r²SCAN run on orthorhombic CaCu2Al4 in Pnma finished: per-atom electron population of the occupied Cu(3d) states = 9.7, centre of gravity of the occupied Cu 3d states with respect to the Fermi energy = -4.01 eV, per-atom electron population of the occupied Al(3p) states = 2.5, centre of gravity of the occupied Al 3p states with respect to the Fermi energy = -3.47 eV
r2SCAN+rVV10 run on trigonal Cs2LiRhI6 in P-3m1 finished: per-atom electron population of the occupied Cs(5p) states = 6.0, Cs 5p-band center vs. VBM (occupied states) = -7.63 eV, per-atom electron population of the occupied Rh(4d) states = 8.2, Rh 4d-band center vs. VBM (occupied states) = -1.93 eV, per-atom electron population of the occupied I(5p) states = 5.4, I 5p-band center vs. VBM (occupied states) = -1.67 eV
r2SCAN+rVV10 run on Rb2Hg3Br8 in C2/m finished: per-atom electron population of the occupied Rb(4p) states = 6.0, Rb 4p-band center vs. VBM (occupied states) = -9.22 eV, per-atom electron population of the occupied Hg(5d) states = 9.9, Hg 5d-band center vs. VBM (occupied states) = -5.48 eV, per-atom electron population of the occupied Br(4p) states = 5.6, Br 4p-band center vs. VBM (occupied states) = -1.20 eV
r2SCAN+U run on tetragonal KYCu2O4 in P4/mmm finished: per-atom electron population of the occupied K(3p) states = 5.9, K 3p-band center vs. VBM (occupied states) = -12.61 eV, per-atom electron population of the occupied Y(4d) states = 1.2, Y 4d-band center vs. VBM (occupied states) = -3.22 eV, per-atom electron population of the occupied Cu(3d) states = 9.2, Cu 3d-band center vs. VBM (occupied states) = -4.03 eV
r2SCAN+rVV10 run on Ca4Rh2CuZn in P-6m2 finished: per-atom electron population of the occupied Rh(4d) states = 9.0, centre of gravity of the occupied Rh 4d states with respect to the Fermi energy = -2.03 eV, per-atom electron population of the occupied Cu(3d) states = 9.8, centre of gravity of the occupied Cu 3d states with respect to the Fermi energy = -3.09 eV, per-atom electron population of the occupied Zn(3d) states = 10, centre of gravity of the occupied Zn 3d states with respect to the Fermi energy = -7.30 eV
r²SCAN run on cubic SrEuMgWO6 in F-43m finished: per-atom electron population of the occupied Eu(5d) states = 0.8, Eu 5d-band center vs. VBM (occupied states) = -5.62 eV, per-atom electron population of the occupied Eu(4f) states = 6.9, Eu 4f-band center vs. VBM (occupied states) = -0.10 eV, per-atom electron population of the occupied W(5d) states = 3.1, W 5d-band center vs. VBM (occupied states) = -7.31 eV
r²SCAN run on orthorhombic CaYAu3 in Cmcm finished: per-atom electron population of the occupied Y(4d) states = 2.0, centre of gravity of the occupied Y 4d states with respect to the Fermi energy = -2.83 eV, per-atom electron population of the occupied Au(5d) states = 9.7, centre of gravity of the occupied Au 5d states with respect to the Fermi energy = -4.77 eV
r2SCAN+U run on orthorhombic KGdCoO3 in Cmcm finished: per-atom electron population of the occupied Co(3d) states = 7.2, Co 3d-band center vs. VBM (occupied states) = -3.35 eV, per-atom electron population of the occupied O(2p) states = 5.1, O 2p-band center vs. VBM (occupied states) = -2.74 eV
r²SCAN run on orthorhombic KAgPb2 in Cmcm finished: per-atom electron population of the occupied K(3p) states = 6.0, centre of gravity of the occupied K 3p states with respect to the Fermi energy = -15.27 eV, per-atom electron population of the occupied Ag(4d) states = 9.8, centre of gravity of the occupied Ag 4d states with respect to the Fermi energy = -5.03 eV, per-atom electron population of the occupied Pb(6s) states = 1.8, centre of gravity of the occupied Pb 6s states with respect to the Fermi energy = -8.52 eV
r²SCAN run on tetragonal MnRhSn4 in I422 finished: per-atom electron population of the occupied Mn(3d) states = 5.7, centre of gravity of the occupied Mn 3d states with respect to the Fermi energy = -2.91 eV, per-atom electron population of the occupied Rh(4d) states = 8.5, centre of gravity of the occupied Rh 4d states with respect to the Fermi energy = -2.90 eV, per-atom electron population of the occupied Sn(5s) states = 1.5, centre of gravity of the occupied Sn 5s states with respect to the Fermi energy = -7.30 eV
r2SCAN+rVV10 run on rhombohedral Rb3Sc3HfSe8 in R-3m finished: per-atom electron population of the occupied Rb(4p) states = 6.0, Rb 4p-band center vs. VBM (occupied states) = -11.04 eV, per-atom electron population of the occupied Sc(3d) states = 1.6, per-atom electron population of the occupied Hf(5d) states = 2.6, per-atom electron population of the occupied Se(4p) states = 4.9, Se 4p-band center vs. VBM (occupied states) = -2.11 eV
r²SCAN run on tetragonal Sr2MnZn3Ge4 in P-4m2 finished: per-atom electron population of the occupied Mn(3d) states = 5.5, centre of gravity of the occupied Mn 3d states with respect to the Fermi energy = -3.57 eV, per-atom electron population of the occupied Zn(3d) states = 10, centre of gravity of the occupied Zn 3d states with respect to the Fermi energy = -7.80 eV, per-atom electron population of the occupied Ge(4s) states = 1.7, centre of gravity of the occupied Ge 4s states with respect to the Fermi energy = -8.63 eV
r²SCAN run on hexagonal Cs3B6H12S4Br in P63mc finished: per-atom electron population of the occupied Br(4p) states = 5.8, Br 4p-band center vs. VBM (occupied states) = -0.43 eV
r²SCAN run on orthorhombic Nb3Mo2Ru in Cmmm finished: per-atom electron population of the occupied Nb(4d) states = 4.1, centre of gravity of the occupied Nb 4d states with respect to the Fermi energy = -2.55 eV, per-atom electron population of the occupied Mo(4d) states = 5.3, centre of gravity of the occupied Mo 4d states with respect to the Fermi energy = -2.22 eV, per-atom electron population of the occupied Ru(4d) states = 7.2, centre of gravity of the occupied Ru 4d states with respect to the Fermi energy = -2.97 eV
r²SCAN run on orthorhombic HfTa2N4 in Cmcm finished: per-atom electron population of the occupied Hf(5d) states = 2.0, centre of gravity of the occupied Hf 5d states with respect to the Fermi energy = -5.52 eV, per-atom electron population of the occupied Ta(5d) states = 2.9, centre of gravity of the occupied Ta 5d states with respect to the Fermi energy = -5.30 eV, per-atom electron population of the occupied N(2p) states = 4.2, centre of gravity of the occupied N 2p states with respect to the Fermi energy = -5.42 eV
r2SCAN+rVV10 run on monoclinic Cd2As3At in C2/c finished: per-atom electron population of the occupied At(6p) states = 5.6, At 6p-band center vs. VBM (occupied states) = -2.31 eV
r²SCAN run on orthorhombic NiAuSn in Pnma finished: per-atom electron population of the occupied Sn(5p) states = 2.9, centre of gravity of the occupied Sn 5p states with respect to the Fermi energy = -3.79 eV
r2SCAN+rVV10 run on triclinic C16H10CuF6N2O2 in P-1 finished: per-atom electron population of the occupied N(2p) states = 3.7, N 2p-band center vs. VBM (occupied states) = -5.40 eV, per-atom electron population of the occupied H(1s) states = 0.7, H 1s-band center vs. VBM (occupied states) = -6.52 eV, per-atom electron population of the occupied Cu(3d) states = 9.3, Cu 3d-band center vs. VBM (occupied states) = -2.46 eV
r²SCAN run on orthorhombic LaMgGa3 in Cmcm finished: per-atom electron population of the occupied La(5d) states = 2.1, centre of gravity of the occupied La 5d states with respect to the Fermi energy = -1.97 eV, per-atom electron population of the occupied La(4f) states = 0.1, centre of gravity of the occupied La 4f states with respect to the Fermi energy = -1.49 eV, per-atom electron population of the occupied Ga(4s) states = 1.1, centre of gravity of the occupied Ga 4s states with respect to the Fermi energy = -6.52 eV
r2SCAN+rVV10 run on NH4CdCl3-type RbSnI3 finished: per-atom electron population of the occupied Rb(4p) states = 6.0, Rb 4p-band center vs. VBM (occupied states) = -10.77 eV, per-atom electron population of the occupied Sn(5s) states = 2.0, Sn 5s-band center vs. VBM (occupied states) = -5.43 eV, per-atom electron population of the occupied Sn(5p) states = 1.7, per-atom electron population of the occupied I(5p) states = 5.4
r²SCAN run on orthorhombic La2Pd3In5 in Cmc21 finished: per-atom electron population of the occupied In(5s) states = 1.1, centre of gravity of the occupied In 5s states with respect to the Fermi energy = -5.53 eV, per-atom electron population of the occupied In(5p) states = 2.0, centre of gravity of the occupied In 5p states with respect to the Fermi energy = -2.58 eV
r2SCAN+U run on monoclinic CaNi2(PO4)2 in C2/c finished: per-atom electron population of the occupied Ni(3d) states = 8.2, Ni 3d-band center vs. VBM (occupied states) = -2.76 eV, per-atom electron population of the occupied P(3p) states = 1.0, P 3p-band center vs. VBM (occupied states) = -5.32 eV, per-atom electron population of the occupied O(2p) states = 5.1, O 2p-band center vs. VBM (occupied states) = -3.13 eV
r²SCAN run on LaCo4Ga8 in I4/mmm finished: per-atom electron population of the occupied La(5d) states = 2.5, centre of gravity of the occupied La 5d states with respect to the Fermi energy = -3.16 eV, per-atom electron population of the occupied La(4f) states = 0.2, centre of gravity of the occupied La 4f states with respect to the Fermi energy = -1.93 eV, per-atom electron population of the occupied Co(3d) states = 7.8, centre of gravity of the occupied Co 3d states with respect to the Fermi energy = -2.47 eV
r²SCAN run on monoclinic Sc2NiPdBi2 in Pm finished: per-atom electron population of the occupied Bi(6s) states = 1.7, Bi 6s-band center vs. VBM (occupied states) = -11.85 eV, per-atom electron population of the occupied Bi(6p) states = 3.8, Bi 6p-band center vs. VBM (occupied states) = -3.53 eV